Calculated properties

With r²SCAN+rVV10, we obtain for R-3m PtCoO2(11-20) on top of Pnma SnSe(100) a minimum atom–atom distance between film and substrate of 2.29 Å and an interface dipole potential step ΔV of 0.66 eV. With r²SCAN with HSE06 band edges, we obtain for a film of Sc on CdZnTe2(110) (remark: this method failed a lab check: a barrier's change between two contacts on one III–V crystal; this method failed a lab check: a barrier's change between two nitrides or other such compounds on Si or Ge) an electron injection barrier of 0.22 eV and a hole injection barrier of 1.26 eV. Calculations on a film of Li on 3C-SiC(001) with r²SCAN yield a γ_int of 1.20 J/m^2. Calculations on P6_3/mmc MoS2(0001) on top of Pna2_1 MgSiN2(010) with r²SCAN+rVV10 yield an ideal work of separation (W_sep) of 0.38 J/m^2, a minimum atom–atom distance between film and substrate of 2.86 Å and an interface dipole potential step ΔV of -0.02 eV. Calculations on P-43m Cu3TaTe4(100) on F-43m AlP(100) with r²SCAN+rVV10 with HSE06 band edges yield a hole barrier from the film into the substrate of 0.18 eV and an electron barrier from the substrate into the film of -0.46 eV. Calculations on I4/mcm CoSn2(110) on top of Pnma BaSi2O5(100) with r²SCAN+rVV10 (remark: this method failed a lab check: work of separation) yield an ideal work of separation (W_sep) of 0.48 J/m^2. Calculations on monolayer WSi2N4 on Cd(10-10) with r²SCAN+rVV10 yield a vacuum level shift on adding the 2D layer of -0.367 eV. With r²SCAN+rVV10, we obtain for Rh(111) on CaMoO4(112) (scheelite structure) (remark: this method failed a lab check: a work of adhesion's change between two substrates) a separation work of 0.92 J/m^2, an adhesion energy Wad (capped at twice the metal's surface energy) of 0.92 J/m^2 and a contact angle (CA) of 131 degrees. Calculations on an AlGaAs (Al fraction 0.4375)/Ge heterostructure (substrate: Ge(110)) with HSE06+SOC yield a hole barrier from the first layer into the second layer of -0.875 eV, a theoretical bandgap of the first layer of 1.923 eV and a theoretical bandgap of the second layer of 0.716 eV. Calculations on a-La0.9Sr0.1O1.45/GaN with r²SCAN with hybrid band edges (remark: a learned potential made the glass) yield a hole barrier height of -0.02 eV. Calculations on a film of Ni on CdZnTe2(110) with r²SCAN with HSE06 band edges (remark: this method failed a lab check: a barrier's change between two contacts on one III–V crystal; this method failed a lab check: a barrier's change between two nitrides or other such compounds on Si or Ge) yield an electron injection barrier of 0.64 eV and a hole injection barrier of 0.84 eV. Calculations on P42/mnm ZnF2(100) on P4mm BaTiO3(110) with r²SCAN+rVV10 with HSE06 band edges yield a hole barrier from the film into the substrate of -2.11 eV and an electron barrier from the substrate into the film of 0.76 eV. With r²SCAN+rVV10 with HSE06 band edges, we obtain for R-3m Sr3P2O8(0001) covered by P6_3/mmc GaS(0001) a hole barrier from the film into the substrate of -0.35 eV and an electron barrier from the substrate into the film of -5.61 eV. Calculations on Ni2B on ZnO(10-10) with r²SCAN yield a γ_int of 1.41 J/m^2. Calculations on R-3m Bi(0001) on P-3m1 Ta2C(0001) with r²SCAN+rVV10 yield an ideal work of separation (W_sep) of 2.51 J/m^2, a minimum atom–atom distance between film and substrate of 2.80 Å and a work function of the film minus that of the substrate of -0.74 eV. With r²SCAN+rVV10 with HSE06 band edges, we obtain for R-3m NaLuS2(0001) covered by Fd-3m Ag2MoO4(111) a hole barrier from the film into the substrate of -0.78 eV and an electron barrier from the substrate into the film of -0.53 eV.